Calculated properties

CsPbPS4 [Pnma] was studied in r²SCAN+rVV10, where its ΔEf equals -0.86 eV per atom.
Within TASK, Zn2SnSiP4 [I-4] is found to have a calculated min. direct gap minus Eg (TASK mGGA) of 0.53 eV.
Hg2CdZnS4 [I-4] (temperature: 300) was studied in r²SCAN+rVV10, where its κph ∥ c (300 K, BTE, r2SCAN) equals 0.67 W/(m·K).
IrB3 [P6_3/mmc] was studied in r²SCAN, where its net magnetization equals 0.00 Bohr magnetons per atom.
In the lab, SrGa2O4 (P21/c) shows a static permittivity of 9.2 (ceramic, microwave frequency, sintered at 1275 C). Within r²SCANh, strontium gallate (SrGa2O4) [P6_3] is found to have a low-frequency dielectric constant of 11.3.
Within r²SCAN, Zn2SnSiN4 [Pmn2_1] is found to have a highest principal lattice thermal conductivity (LTC) at 300 K from an r2SCAN phonon BTE calculation of 41.22 W/(m·K).
ZrMnSi [Pnma] (double counting: fixed, kelvin: 600) was studied in r²SCAN+DMFT at 600 K with a fixed double counting, paramagnetic, where its paramagnetic DMFT band gap equals 0.0 eV and its maximum root-mean-square z component of the instantaneous local moment in DMFT equals 2.59 μB.
Within PBEsol, from the optical spectrum, α-diplatinum silicide (wavelength: 633, thickness: 10) is found to have a free-carrier plasma energy of 7.26 eV.
Within Boltzmann equation in r²SCAN+U, brannerite-type manganese metavanadate [C2/m] (remark: without scattering by spins) is found to have a lattice thermal conductivity anisotropy κ_max/κ_min at 300 K (r2SCAN+U, BTE) of 2.53, a lowest directional κL at 300 K (r2SCAN+U, phonon BTE) of 2.50 W/(m·K) and a κl,avg at T = 300 K from r²SCAN+U of 4.10 W/(m·K).
Within AMSET (on HSE06's bands), Al2SiTe [I-42d] is found to have an electron drift mobility in the photodiode of 252.4 cm²/Vs and a photodiode hole mobility μh of 205.0 cm²/Vs.
RbKP3 [Fmmm] was studied in G0W0 with spin-orbit coupling, where its calculated energy band gap equals 1.97 eV.
Within r²SCAN+rVV10, Si(SO4)2 [C2/c] is found to have an average volume per atom of 12.5 Å^3/atom.
CsGaS2-mC16 was studied in AMSET without the carriers' screening of phonons (r²SCAN's bands fitted to HSE06's, with spin-orbit coupling), where its μe (AMSET, 600 K) equals 9 cm²/Vs, its n-type PF_max at 600 K calculated with AMSET equals 3.6 μW/(cm K²), its thermoelectric power from AMSET for 10¹⁹ electrons/cm³ at 600 K equals -320 uV/K, its peak n-type ZT at 600 K with an assumed lattice thermal conductivity equals 0.17, its AMSET electron mobility along the second-best axis at 600 K equals 9 cm²/Vs and its polar optical phonon scattering rate of electrons in the pure crystal at 600 K equals 444.4 per ps.
Within r²SCAN, a (0001)-oriented surface of Zr2Te3 [P-31c] is found to have an electron work function of 3.49 eV.
Mg4ZnSe5 [I-4] (bands: hse06, direction: fastest, kelvin: 300, field: 100, length: 50) was studied in ensemble Monte Carlo (on r²SCAN's valleys corrected by HSE06), where its average electron velocity over the first 50 nm at 100 kV/cm equals 1.98 10⁷ cm/s and its electron drift mobility in the field direction from Monte Carlo simulation equals 410 cm²/Vs.
Within r²SCAN, Y3Ge5 [Fdd2] is found to have an energy width of the hyperbolic regime of 0.00 eV, a chroma of 2, a L* colour parameter of 77, an a* (redness/greenness) of 0.00, a CIELAB yellow-blue coordinate b* of 2 and a minimum plasma energy over polarizations of 1.77 eV.
When SrCeO3 (Pnma) is measured, the density is 5.854 g/cm³ (perovskite, from unit-cell volume). Within HSEsol, perovskite strontium cerate is found to have a calculated Eg^dir of 4.33 eV, a theoretical density of 5.96 g cm⁻³ and a decomposition energy (negative if stable) of 30 meV atom⁻¹.
Within r²SCAN+rVV10, a (1 0 -1)-oriented surface of bismuth titanium niobate (Bi3TiNbO9) [P2_1] is found to have an ionization potential of 6.63 eV.
ZrCoGa [P-62m] was studied in r²SCAN+DMFT at 600 K with a fixed double counting, paramagnetic, with an assumed rate for phonons (remark: with mostly assumed scattering), where its DMFT resistivity at 600 K equals 83 uOhm cm and its DFT+DMFT thermopower S(600 K) equals -8.3 uV/K.
AgAlGeSe4 [I-4] was studied in HSE06, where its calculated Eg^dir equals 2.51 eV.
lithium orthotitanate (Li4TiO4) [Cmcm] was studied in r²SCAN, where its K0 equals 87 GPa.
K2TlGdI6 [R3] was studied in r²SCAN+rVV10, where its e33,max equals 0.08 C/m², its hydrostatic piezoelectric charge coefficient equals 4.5 pC/N, its lowest eigenvalue of the piezoelectric strain tensor d_3jk (field along polar axis 3) equals 0.5 pC/N and its largest thin-film transverse piezoelectric coefficient e31,f equals 0.10 C/m².
Within r²SCAN, a (1 0 0)-oriented surface of rock-salt calcium oxide is found to have an ionization potential of 4.25 eV.
Within G₀W₀@r²SCAN (with r²SCAN's spin-orbit coupling added), GaGeO3 [P-31m] is found to have a calculated direct QP gap (G₀W₀+SOC) of 4.83 eV and a calculated energy difference between the lowest direct and fundamental quasiparticle gaps (G₀W₀ including spin–orbit coupling) of 0.07 eV.